With ωB97X-D3(BJ), we obtain for gaseous In(CH2tBu)Cl2⁻ (doublet, anion of: dichloro(neopentyl)indium) a Hirshfeld spin population on each Cl atom of 0.07.

With r2SCAN+rVV10, we obtain for Ta cluster with 5 atoms on a free-standing MoS2 single layer containing V_S at one in 16 top S sites (lowest-energy isomer identified, without surface reaction) (remark: this method missed its lab check; rests on an intact structure that is metastable against reacting with the surface) an energy per atom relative to the bulk metal of 2.38 eV and a binding energy per atom against free atoms (positive if bound) of 5.93 eV.

With rev-vdW-DF2, we obtain for CH3O adlayer on Si-terminated RhSi(011), MnP structure type, axes chosen so that b < a < c (periodic surface cell of 1.58 square nanometres) (remark: not checked against measurements; the surface itself rearranges) a mean formation energy per adsorbate (6.3 per nm², against CH4(g), H2O(g) and H2(g)) of 0.01 eV, a mean formation energy per adsorbate (7.6 per nm², against CH4(g), H2O(g) and H2(g)) of 0.17 eV, a mean formation energy per adsorbate (8.8 per nm², against CH4(g), H2O(g) and H2(g)) of 0.32 eV and a mean formation energy per adsorbate (10.1 per nm², against CH4(g), H2O(g) and H2(g)) of 0.49 eV.

With DFT-PBEsol, we obtain for Hf0.5Zr0.5O2 with the monoclinic P21/c structure and 6.25% cationic substitution by Ti (0% biaxial strain relative to the polar phase's (001) plane, lowest-energy orientation for this phase, one Hf15Zr15Ti2O64 SQS cell) (remark: not checked against measurements) a shortest edge of the pseudocubic cell of 5.014 Å, a middle edge of the pseudocubic cell of 5.234 Å and a longest edge of the pseudocubic cell of 5.253 Å.

With ωB97M-V//ωB97X-D3(BJ), we obtain for gaseous InCl2(OSiH3) (name: dichloro(siloxo)indium) (remark: not checked against measurements; the ion is at best metastable) an adiabatic ionization energy of 10.04 eV.

Calculations on the gas-phase dissociative electron attachment e⁻ + ZrF4(thf) → ZrF3(thf)⁻ + F (thf: tetrahydrofuran) with r2SCAN-D4//ωB97X-D3(BJ) (remark: not checked against measurements) yield a thermochemical threshold energy at 0 K of 6.48 eV.

With DFT-r2SCAN, we obtain for an O atom (bonded to 3 In; 2.70 Å from the defect) at an O vacancy holding two H (charge 0; as two H on metals; the missing O was bonded to 2 In and 1 Ga; nearest metals In at 1.8 Å, Ga at 2.1 Å, In at 2.4 Å, Ga at 3.1 Å and Zn at 3.4 Å) in In-Ga-Zn oxide (amorphous, 3:1:2 metal atomic ratio) (remark: such values missed their lab check; a learned potential made the glass; includes a lasting rearrangement of the glass) a quadrupole coupling C_Q of ¹⁷O of 5.19 MHz and a field-gradient asymmetry η of 0.50.

With PBE0-D3(BJ)//ωB97X-D3(BJ), we obtain for the gas-phase dissociative electron attachment e⁻ + Si(CH2Ph)Cl3 → Si(CH2Ph)Cl2 + Cl⁻ (remark: not checked against measurements) a thermochemical threshold energy at 0 K of 1.14 eV.